{"compound": "iPrOH adsorbed on bare θ-TaN(0001), ending in Ta", "system": "coverage 1.12 per nm², intact", "method": "r²SCAN+rVV10", "remark": "the surface is metastable, as it has a lower form; at best metastable, as a reacted form is lower in r2SCAN+rVV10", "shortest bond from adsorbate O to surface Ta [Å]": 2.17, "largest change in C-O bond length on adsorption [Å]": 0.041, "largest change in C-C bond length on adsorption [Å]": -0.010}